clean 2×1-reconstructed Si(001) surface containing rebonded SB steps, reaction Si2H6(g) → Si2H5* + H* (dissociative adsorption) at the two atoms of the upper terrace's last dimer (bare Si and bare Si), 4.73 nm² cell by transition-state theory on rev-vdW-DF2//r²SCAN+rVV10 (remark: r2SCAN+rVV10 missed its lab check on barriers; the steps were kept buckled, though a level form with spins is lower in some methods) → log10(k/s⁻¹) from the adsorbed state at 800 °C 10.0, log10(k/s⁻¹) from the adsorbed state at 1000 °C 10.3
clean silicon (001) surface with a 2×1 reconstruction, reaction GeH4(g) → GeH3* + H* (dissociative adsorption; GeH3 goes to the Ge atom and H to the Si atom) at the two atoms of one dimer (bare Si and bare Ge), 2.36 nm² cell by transition-state theory on r²SCAN+rVV10 (remark: this method missed its lab check on barriers) → log10(k/s⁻¹) from the adsorbed state at 800 °C 10.6, log10(k/s⁻¹) from the adsorbed state at 1000 °C 10.9
α-cristobalite SiO2(101) surface with 4.9 single silanol groups/nm², reaction O-H* + SiH3(NiPr2) → O-SiH2(NiPr2)* + H2 (first ligand exchange), 1.63 nm² cell by transition-state theory on HSE06-D3(BJ)//r²SCAN+rVV10 with a CCSD(T) cluster correction (remark: r2SCAN+rVV10 missed its lab check on barriers) → log10(k/s⁻¹) from the adsorbed state at 100 °C -10.8, log10(k/s⁻¹) from the adsorbed state at 200 °C -6.0, log10(k/s⁻¹) from the adsorbed state at 300 °C -2.9, log10(k/s⁻¹) from the adsorbed state at 400 °C -0.7